First-principles data

[B3LYP-D4/C-PCM] second transition state in the aqueous cleavage of the Si-C bond of Si(OH)3-CH3 (a cluster model of a low-k organosilicate) by NH2O⁻, 3 further explicit waters, etchant at 1 mol/L, associative path; at this point: Si-C breaks and H transfer: d(Si–C) for the bond to the leaving group = 2.577 Å, imaginary-mode frequency ν_i (magnitude) = 934 cm⁻¹
[ωB97X-D3(BJ)] the transition state of the gas-phase protolysis SiCl(CH3)3 + N2H4 → SiCl(CH3)2(NHNH2) + CH4, singlet path: length of the Si-C bond being cleaved = 2.19 Å, MBO(Si–C) for the breaking bond = 0.62, length of the H-N bond being cleaved = 1.38 Å, MBO(H–N) for the breaking bond = 0.29, incipient Si–N bond distance = 1.92 Å, MBO of the forming Si–N bond = 0.73
[ωB97X-D3(BJ)] product complex of the gas-phase reaction Al(CH3CH(CH3)O)(CH3)2 + SiH(NH2)3 → AlH(CH3CH(CH3)O)(CH3) + Si(CH3)(NH2)3, singlet; second reactant: a molecular model of a hydride on nitride; surface modeled: silicon nitride: d(Si–C) for the bond formed by the reaction = 1.85 Å, Mayer bond index of the Si-C bond that the reaction creates = 1.18
[B3LYP-D4/C-PCM] Si(OH)2F–CH2SiH3 molecule in water, starting structure, before any attack on the bond at the dash: d(Si–C) for the bond to the leaving group = 1.829 Å
[ωB97X-D3(BJ)] transition state of the gas-phase reaction RuO4 + Si(CH3)(OSiH3)3 → RuO3(OSi(OSiH3)3)(CH3), singlet path; second reactant: a molecular model of a methyl; surface modeled: a low-k organosilicate (remark: spin-contaminated): length of the Si-C bond being cleaved = 2.12 Å, MBO(Si–C) for the breaking bond = 0.51, incipient Ru–C bond distance = 2.38 Å, MBO of the forming Ru–C bond = 0.60, incipient Si–O bond distance = 1.81 Å, MBO of the forming Si–O bond = 0.71
[B3LYP-D4/C-PCM] intermediate in the aqueous cleavage of the Si-C bond of Si(OH)3-CH2NH2 (a cluster model of a low-k film, as made or after a plasma) by water, 3 further explicit waters, in pure water, associative path; at this point: adduct: d(Si–C) for the bond to the leaving group = 1.921 Å
[B3LYP-D4/C-PCM] the third transition state in the aqueous cleavage of the Si-C bond of SiF3-CH3 (a cluster model of a low-k organosilicate) by F⁻, 1 further explicit water, etchant at 1 mol/L, associative path; at this point: Si-C breaks and H transfer: d(Si–C) for the bond to the leaving group = 2.150 Å, imaginary-mode frequency ν_i (magnitude) = 1479 cm⁻¹
[ωB97X-D3(BJ)] product complex of the gas-phase silylation Al(CH3CH(CH3)O)(CH3)2 + Si2H6 → Al(CH3CH(CH3)O)(SiH3)(CH3) + SiH3CH3, spin multiplicity 1: d(Si–C) for the bond formed by the reaction = 1.86 Å, Mayer bond index of the Si-C bond that the reaction creates = 1.14
[B3LYP-D4/C-PCM] second transition state in the aqueous oxidation of the Si-C bond of Si(OSiH3)3-CH3 (a cluster model of a low-k organosilicate) by peracetic acid, 3 further explicit waters, etchant at 1 mol/L, multistep oxidation; at this point: C-O forms, Si-C breaks, O-O breaks and H transfer: d(Si–C) for the bond to the leaving group = 2.049 Å, imaginary-mode frequency ν_i (magnitude) = 513 cm⁻¹
[ωB97X-D3(BJ)] vapor-phase conversion of SiHCl3 and Al(CH3)3 into SiHCl2CH3 and Al(CH3)2Cl by exchange of ligands: Si-C bond length in the first product (bond formed by the reaction) = 1.85 Å, Si–C Mayer bond order in the first product (new bond) = 1.15, net atomic charge of Si in the first product by Hirshfeld partitioning = 0.36 e, Al-Cl bond length in the second product (bond formed by the reaction) = 2.11 Å, Mayer bond order (MBO) of the newly formed Al–Cl bond in the second product = 1.14, Hirshfeld partial charge q(Al) in the second product = 0.58 e
[B3LYP-D4/C-PCM] the first transition state in the aqueous cleavage of the Si-C bond of Si(OH)3-CH3 (a cluster model of a low-k organosilicate) by HF with H3O⁺, 3 further explicit waters, etchant at 1 mol/L, its parts already together, associative path; at this point: Si-F forms and 3 H transfers: d(Si–C) for the bond to the leaving group = 1.855 Å, imaginary-mode frequency ν_i (magnitude) = 181 cm⁻¹, Si···F distance for the bond being formed = 2.184 Å, attack angle relative to the bond to the leaving group = 85 degrees
[ωB97X-D3(BJ)] the transition state of the gas-phase ligand exchange Mo(CH2CHCH2)Cp(CO)2 + Si2H6 → MoHCp(CO)2 + CH2CHCH2SiH2SiH3, singlet path: incipient Si–C bond distance = 2.08 Å, MBO of the forming Si–C bond = 0.72
[B3LYP-D4/C-PCM] second transition state in the aqueous cleavage of the Si-C bond of SiF3-CH(SiH3)2 (a cluster model of SiC or SiCO) by HF2⁻, 3 further explicit waters, etchant at 1 mol/L, associative path; at this point: Si-F forms and H transfer: d(Si–C) for the bond to the leaving group = 1.896 Å, imaginary-mode frequency ν_i (magnitude) = 172 cm⁻¹, Si···F distance for the bond being formed = 2.268 Å, attack angle relative to the bond to the leaving group = 179 degrees
[B3LYP-D4/C-PCM] first intermediate in the aqueous cleavage of the Si-C bond of Si(OH)3-CH(SiH3)2 (a cluster model of SiC or SiCO) by acid hydrolysis with H3O⁺, 3 further explicit waters, etchant at 1 mol/L, dissociative path; at this point: with the bond whole: d(Si–C) for the bond to the leaving group = 2.291 Å
[ωB97X-D3(BJ)] gaseous Si(CH2tBu)Cl3, name: trichloro(neopentyl)silane: center–ligand internuclear distance R(Si–C) = 1.851 Å, center–ligand internuclear distance R(Si–Cl) = 2.041 Å, minimum C-Si-Cl angle = 108 degrees, maximum C-Si-Cl angle = 115 degrees, ∠Cl–Si–Cl = 107 degrees
[ωB97X-D3(BJ)] gas-phase ligand-exchange TS for In(CH3)3 + SiH2Cl2 → InH(CH3)2 + SiHCl2CH3, via the spin-singlet route: incipient Si–C bond distance = 1.98 Å, MBO of the forming Si–C bond = 0.92
[B3LYP-D4/C-PCM] first transition state in the aqueous cleavage of the Si-C bond of Si(OH)3-CH2SiH3 (a cluster model of SiC or SiCO) by F⁻, 2 further explicit waters, etchant at 1 mol/L, associative path; at this point: Si-F forms: d(Si–C) for the bond to the leaving group = 1.859 Å, imaginary-mode frequency ν_i (magnitude) = 159 cm⁻¹, Si···F distance for the bond being formed = 2.268 Å, attack angle relative to the bond to the leaving group = 85 degrees
[ωB97X-D3(BJ)] gaseous SiMeI2⁺, singlet, cation of: diiodo(methyl)silicon: distance between the silicon and carbon atoms = 1.828 Å, center–ligand internuclear distance R(Si–I) = 2.316 Å, minimum C-Si-I angle = 120 degrees, maximum C-Si-I angle = 121 degrees, ∠I–Si–I = 119 degrees
[ωB97X-D3(BJ)] the product complex of the gas-phase reaction Ru(C2H5)Cp(CO)2 + SiH(NH2)3 → RuH(C2H5)(CO)2 + Si(NH2)3(cyclo[CHCHCHCHCH]), singlet; second reactant: a molecular model of a hydride on nitride; surface modeled: silicon nitride: d(Si–C) for the bond formed by the reaction = 1.89 Å, Mayer bond index of the Si-C bond that the reaction creates = 0.95
[ωB97X-D3(BJ)] gaseous SiEtCl⁻, doublet, anion of: chloro(ethyl)silicon: center–ligand internuclear distance R(Si–C) = 1.944 Å, distance between the silicon and chlorine atoms = 2.247 Å, C–Si–Cl interatomic angle = 95 degrees
[B3LYP-D4/C-PCM] the first transition state in the aqueous cleavage of the Si-C bond of SiF3-CH3 (a cluster model of a low-k organosilicate) by water (helped by NH3), 3 further explicit waters, etchant at 1 mol/L, associative path; at this point: Si-O forms and H transfer: d(Si–C) for the bond to the leaving group = 1.819 Å, imaginary-mode frequency ν_i (magnitude) = 47 cm⁻¹, Si···O distance for the bond being formed = 2.960 Å, attack angle relative to the bond to the leaving group = 80 degrees
[B3LYP-D4/C-PCM] second transition state in the aqueous cleavage of the Si-C bond of SiF3-CH3 (a cluster model of a low-k organosilicate) by HF2⁻, 2 further explicit waters, etchant at 1 mol/L, associative path; at this point: Si-F forms and H transfer: d(Si–C) for the bond to the leaving group = 1.890 Å, imaginary-mode frequency ν_i (magnitude) = 239 cm⁻¹, Si···F distance for the bond being formed = 2.083 Å, attack angle relative to the bond to the leaving group = 179 degrees
[B3LYP-D4/C-PCM] the intermediate in the aqueous cleavage of the Si-C bond of SiF3-CH3 (a cluster model of a low-k organosilicate) by F⁻, 3 further explicit waters, etchant at 1 mol/L, associative path; at this point: adduct: d(Si–C) for the bond to the leaving group = 1.893 Å, Si–O bond distance (new bond) = 2.063 Å, angle of the new bond relative to the bond to the leaving group = 180 degrees
[ωB97X-D3(BJ)] intermediate of the gas-phase reaction CoCp(CO)2 + Si(CH3)(OSiH3)3 → Co(CH3)(CO)2 + Si(OSiH3)3(cyclo[CHCHCHCHCH]), singlet, whose only reacting bonds are the old Co-C and the new Co-C; second reactant: a molecular model of a methyl; surface modeled: a low-k organosilicate: d(Si–C) for the bond formed by the reaction = 2.86 Å, Mayer bond index of the Si-C bond that the reaction creates = 0.14
[B3LYP-D4/C-PCM] first transition state in the aqueous cleavage of the Si-C bond of SiF3-CH3 (a cluster model of a low-k organosilicate) by HF2⁻, 3 further explicit waters, etchant at 1 mol/L, associative path; at this point: Si-F forms: d(Si–C) for the bond to the leaving group = 1.834 Å, imaginary-mode frequency ν_i (magnitude) = 104 cm⁻¹, Si···F distance for the bond being formed = 2.307 Å, attack angle relative to the bond to the leaving group = 82 degrees
[B3LYP-D4/C-PCM] second transition state in the aqueous oxidation of the Si-C bond of SiF3-CH3 (a cluster model of a low-k organosilicate) by peracetic acid, 3 further explicit waters, etchant at 1 mol/L, multistep oxidation; at this point: C-O forms, Si-C breaks and O-O breaks: d(Si–C) for the bond to the leaving group = 2.018 Å, imaginary-mode frequency ν_i (magnitude) = 599 cm⁻¹
[B3LYP-D4/C-PCM] aqueous SiF-CH2 at a corner of the cage Si4(CH2)6, whose other corners bear H, before any attack on the bond shown by the dash: d(Si–C) for the bond to the leaving group = 1.858 Å
[ωB97X-D3(BJ)] reactant complex of the gas-phase reaction Al(CH3CH(CH3)O)(CH3)2 + cyclo[OSiH2OSiH2OSiH2] → Al(OSiH2OSiH2OSiH2CH3)(CH3CH(CH3)O)(CH3), singlet; second reactant: a molecular model of a siloxane ring of three Si; surface modeled: silica: d(Si–C) for the bond formed by the reaction = 3.88 Å, Mayer bond index of the Si-C bond that the reaction creates = 0.00
[ωB97X-D3(BJ)] gaseous SiMe(OH)⁺, doublet, cation of: hydroxo(methyl)silicon: distance between the silicon and carbon atoms = 1.852 Å, distance between the silicon and oxygen atoms = 1.581 Å, C–Si–O interatomic angle = 114 degrees
[ωB97X-D3(BJ)] the reactant complex of the gas-phase reaction Ru(C2H5)Cp(CO)2 + cyclo[OSiH2OSiH2OSiH2OSiH2] → Ru(OSiH2OSiH2OSiH2OSiH2CH2CH3)Cp(CO)2, singlet; second reactant: a molecular model of a siloxane ring of four Si; surface modeled: silica: d(Si–C) for the bond formed by the reaction = 4.11 Å, Mayer bond index of the Si-C bond that the reaction creates = 0.00
[B3LYP-D4/C-PCM] intermediate in the aqueous cleavage of the Si-C bond of SiF-CH2 at a corner of the cage Si4(CH2)6, whose other corners bear H (a cluster model of SiC) by OH⁻, 3 further explicit waters, etchant at 1 mol/L, associative path; at this point: adduct: d(Si–C) for the bond to the leaving group = 1.980 Å, Si–O bond distance (new bond) = 1.740 Å, angle of the new bond relative to the bond to the leaving group = 92 degrees
[B3LYP-D4/C-PCM] second transition state in the aqueous cleavage of the Si-C bond of Si(CH2SiH3)2F-CH2SiH3 (a cluster model of SiC or SiCO) by OH⁻, 3 further explicit waters, etchant at 1 mol/L, associative path; at this point: Si-C breaks and H transfer: d(Si–C) for the bond to the leaving group = 2.711 Å, imaginary-mode frequency ν_i (magnitude) = 283 cm⁻¹